Computed values

RPBE//rev-vdW-DF2 run on CH3C(O)2CHC(CH3)O adsorbed on the Mo(321) surface (remark: the same calculation in rev-vdW-DF2 missed its lab check; some starts fell apart, so it may be short-lived) finished: formation energy taking CH4(g), H2O(g) and H2(g) as reference states = 4.01 eV
ωB97M-V/SMD//B3LYP-D4 with no outer waters run on aqueous [BF3(OH)]⁻, tetrahedral, singlet finished: highest occupied molecular orbital (HOMO) energy = -10.933 eV, orbital energy of the possibly diffuse LUMO = 0.802 eV, continuum solvation energy = -262.1 kJ mol⁻¹, dipole moment in the center-of-mass frame = 2.17 D
PBEsol on r2SCAN geometries run on Nb [Im-3m, no. 229], Bi substituting for Nb at the unstable stacking fault for 1/2[1-11] slip on (110) (remark: not checked against measurements) finished: E_seg at the site nearest the fault plane, negative for binding = -0.051 eV
r2SCAN run on Pd at the Σ3 (112)[1-10] symmetric tilt grain boundary in fcc Cu, substituting for Cu on the boundary plane, one solute atom per 0.63 nm² (remark: this method missed its lab check) finished: segregation energy relative to a substitutional site in bulk Cu (negative = favorable segregation) = 0.01 eV
r2SCAN ΔSCF on r2SCAN+rVV10 geometries run on amorphous SiO2 with 4.1 Si-CH3 per nm², Cl atom (bonded to Ta; Cl-Ta 2.31 Å; one of 4 alike) of intact adsorbed TaCl5, coverage 0.69 per nm² (remark: not checked against measurements; one small patch, and a learned potential made the glass) finished: Cl 2p3/2 XPS chemical shift with respect to the Cl atom of gas-phase TaCl5 that is bound to Ta and lies 2.27 Å from its non-hydrogen neighbour = -2.12 eV, initial-state part of the Cl 2p3/2 shift (relative to Cl bonded to Ta in gaseous TaCl5, 2.27 Å from its heavy neighbour) = -1.31 eV, final-state (screening) part of the Cl 2p3/2 shift (relative to Cl bonded to Ta in gaseous TaCl5, 2.27 Å from its heavy neighbour) = -0.81 eV
LAK on r2SCAN geometries run on InGaZnO4 (amorphous, quench rate = 3 K/ps), H atom (of a hydroxyl; nearest O at 0.972 and 1.93 Å; its O has Ga at 1.94 Å (which has 6 O), Ga at 2.07 Å (5 O), Zn at 2.50 Å (5 O)) at interstitial H (charge -1; as a hydroxyl; nearest metals Ga at 2.4 Å, Ga at 2.5 Å, Zn at 2.5 Å, Ga at 2.6 Å and In at 2.7 Å) (remark: such values missed their lab check, which had only other elements; a learned potential made the glass; metals trap two of the electrons, and in HSE06 such forms are almost never as stable as charge +1; includes a lasting rearrangement of the glass) finished: ²H C_Q = 0.267 MHz, quadrupolar asymmetry parameter ηQ = 0.03
HSE06 (partly with r2SCAN force constants) + T-matrix run on cubic BAs [F-43m, no. 216], substitutional Mo impurity at the B site, in the q = -1 charge state (remark: not checked against measurements; from a small supercell, whose images affect the defect strongly) finished: resonant frequency of phonon–defect scattering = 3.0 THz
rev-vdW-DF2 run on Al–Cl bond cleavage in adsorbed Al(CH3CH(CH2)CH3)Cl to give adsorbed Al(CH3CH(CH2)CH3) and Cl on Al/Ir-terminated IrAl(110) finished: aluminum-chlorine distance in the activated complex (bond being broken) = 2.68 angstrom, ν_imag of the transition state (magnitude, slab frozen) = 78 cm^-1, net atomic Bader charges summed over the adsorbate in the transition state = 0.54 e, zero-point energy correction to the forward activation energy = 0.00 eV
RPBE on r2SCAN geometries run on TiAl3 [I4/mmm, no. 139], substitutional Ta impurity at the Ti site (remark: not checked against measurements) finished: heat of solution of tantalum (references: bulk Ta and bulk Ti) = 0.22 eV
ωB97M-V/C-PCM//B3LYP-D4 with no outer waters run on the aqueous equilibrium [Zr(OH)4(H2O)2] + C2H4O3 ⇌ [Zr(C2H2O3)(OH)2(H2O)3] + H2O, ligand, in any protonation state: glycolate (remark: not checked against measurements, and ωB97M-V/SMD's mean absolute error on binding constants is 8.1 log units) finished: decimal logarithm of the equilibrium constant K at 25 °C = 4.8
RPBE run on ScSi [Cmcm], jump of one host Si atom into a neighboring Si vacancy, 3.67 Å jump with fractional vector 0, 0, -1 (remark: not checked against measurements; not relaxed in its magnetic state) finished: saddle-point energy relative to the initial state = 3.15 eV
r2SCAN+rVV10 run on vacuum-separated HfO2 (101) slab containing 8 cation planes and constructed from the non-centrosymmetric orthorhombic structure (space group Pca2_1), polar direction c, 36 Å² surface cell with 1 H⁺ attached to the negative face and 1 Cl⁻ to the positive face (remark: not checked against measurements) finished: average bond length of 2-fold coordinated O at the negative polar surface = 1.97 angstrom, Bader charge averaged over O atoms bound to 2 cations on the face with negative polarization charge = -1.25 e, average bond length of 3-fold coordinated O at the negative polar surface = 2.13 angstrom, Bader charge averaged over O atoms bound to 3 cations on the face with negative polarization charge = -1.32 e, d_avg(OH–cation) for 2-fold coordination at the negative polar surface = 2.22 angstrom, avg. Bader partial charge of OH (bound to 2 cations, negative polar surface) = -0.70 e
rev-vdW-DF2 run on conversion of RuF5(g) + 5/2 SiH(CH3)3(g) into Ru(s) + 5/2 SiF(CH3)3(g) + 5/2 HF(g) (remark: this method missed its lab check, putting depositions too far uphill) finished: ΔEel for the reaction = -7.87 eV, reaction free energy ΔG(T = 200 °C, pi = 1 bar for each gas) = -8.53 eV, reaction free energy ΔG(T = 300 °C, pi = 1 bar for each gas) = -8.69 eV, reaction free energy ΔG(T = 400 °C, pi = 1 bar for each gas) = -8.86 eV
r2SCAN+rVV10 run on clean monoclinic WO3(001) surface, etch step CH3F(g) → CH3 (on 1 O) + F (on 1 W) (CH3F breaking its C-F bond), surface area of 1.08 nm² per cell (remark: not checked against measurements) finished: ΔE_ads before reaction (negative if bound) = -0.79 eV, reaction energy relative to the separated reactants = -0.86 eV
ωB97M-V//ωB97X-D3(BJ) run on the gas-phase dissociation B(AsH3) → B + AsH3 (remark: not checked against measurements) finished: dissociation energy at 0 K = 0.18 eV
LDA run on a 4-layer stack of MoSe2 in AbA CaC AbA BcB stacking, sites lettered from the bottom, anions in capitals (remark: not checked against measurements) finished: VB edge position relative to E_vac on the upper side = -5.269 eV, conduction band edge with respect to the vacuum level above the slab = -4.420 eV